{"formula": "Im-3m W(110) on P-4m2 AlGaAs2(100) [zincblende (110)], fit 2", "xc": "r2SCAN+rVV10", "remark": "this method failed a lab check: work of separation", "work of separation [J/m2]": 2.91}
{"formula": "fcc Pd(100)/orthorhombic MgTe2O5(110) junction, coincidence cell 2", "xc": "r2SCAN+rVV10", "remark": "this method failed a lab check: work of separation", "work of separation [J/m2]": 0.936}
{"formula": "fcc Ag(100)/orthorhombic BaZnOS(010) junction", "xc": "r2SCAN+rVV10", "remark": "this method failed a lab check: work of separation", "work of separation [J/m2]": 0.781}
{"formula": "hexagonal PbI2(0001) [4H polytype]/paraelectric BaAl2O4(0001) junction", "xc": "r2SCAN+rVV10", "work of separation [J/m2]": 0.278, "shortest film–substrate distance [Å]": 3.17, "interface dipole Δ [eV]": -0.443}
{"formula": "Pmmn Ag3Sn(001) on Pnma PtSi(100)", "xc": "r2SCAN+rVV10", "work of separation [J/m2]": 1.96, "shortest film–substrate distance [Å]": 2.38, "Φ(Ag3Sn) − Φ(PtSi) [eV]": -0.700}
{"formula": "trigonal Sc2C(0001)/rhombohedral InSe(0001) junction", "xc": "r2SCAN+rVV10", "remark": "this method failed a lab check: work of separation", "work of separation [J/m2]": 2.08}
{"formula": "hexagonal MnSb(10-11)/hexagonal Ru(10-10) junction", "xc": "r2SCAN+rVV10", "work of separation [J/m2]": 3.34, "shortest film–substrate distance [Å]": 2.34, "Φ(MnSb) − Φ(Ru) [eV]": -1.30}
{"formula": "Au(111) deposited on TiO2-ended SrTiO3(001)", "xc": "r2SCAN+rVV10", "remark": "this method failed a lab check: a work of adhesion's change between two substrates", "work of separation [J/m2]": 0.880, "work of adhesion (lesser of the work of separation and twice the metal surface energy) [J/m2]": 0.875, "Young contact angle θY [°]": 107}